First-principles data

r2SCAN+rVV10 gives a Sb dopant on a S site (Sb_S) (site 1 of 3) in γ-lithium tetrathiophosphate (substitution level 1/16) a net μ_spin per cell of 1 μ_B and a largest local spin magnetic moment μ_spin of 0.337 μ_B.

PET-MAD-S 1.6 (machine-learned potential) predicts that In3Te2 (R-3m) has a lowest optical-branch frequency at the BZ center (negative for an imaginary mode) of 52.57 cm^-1.

PBEsol gives the Rb2PdH4 (1 0 0) surface (No. 139) (12.0 Å thin film) an E_surf of 0.22 J/m2.

r2SCAN gives the BeCdZnTe3 (11-20) surface (No. 156) (4.3 Å thin film) a valence band maximum below the vacuum level of 5.79 eV.

HSE06 predicts that Rb2MnBr4 (No. 139) has a theoretical max. energy gap near EF of 4.580 eV, a theoretical gap between the highest occupied and lowest unoccupied levels of 4.580 eV and a largest local spin magnetic moment μ_spin of 4.617 μ_B.

HSE06 gives MgCu2Se2 (R-3m) a theoretical direct band gap of 1.332 eV.

HSE06 predicts that BaIr2Sn2 (No. 70) has a theoretical energy band gap of 0.00 eV.

r2SCAN gives neutral Ne at an interstitial site (Ne_i) in La4BiAs2 (No. 11) (simulation box of 28 atoms) a DOS near EF (about ±0.4 eV) of 0.700 states/eV per atom.

r2SCAN predicts that HfSc2Ru2Ga (I4/mmm) has a bulk elastic modulus of 138 GPa.

LDA+U predicts that an atomically thin sheet of NiTa2F12 (No. 2) (number of layers: 2) has an E_vac − E_CBM of 5.11 eV.

HSE06 gives the NiCu (0 0 1) surface (No. 141) (8.7 Å thin film) a DOS near EF (about ±0.2 eV) of 0.169 states/eV per atom, a spin polarization around the Fermi energy of 18.36 % and a largest local spin magnetic moment μ_spin of 0.933 μ_B.

LDA gives V3PtS7Te (No. 160) (remark: doubtful: it includes the strain energy of another functional's geometry) an E_f of -0.73 eV/atom.

optPBE-vdW predicts that Ba2PtNi (R3m) has a theoretical energy band gap of 0.00 eV.

r2SCAN gives Zr6RuSi2 (P-62m) a bulk elastic modulus of 127 GPa.

PET-OMAD-S (machine-learned potential) predicts that Hf4RuZn3 (No. 123) has a lowest optical-branch frequency at the BZ center (negative for an imaginary mode) of 56.85 cm^-1.

LDA predicts that a Li dopant on a C site (Li_C) in SiC2N4 (No. 224) (substitution level 1/16) has a net μ_spin per cell of 3 μ_B and a largest local spin magnetic moment μ_spin of 1.278 μ_B.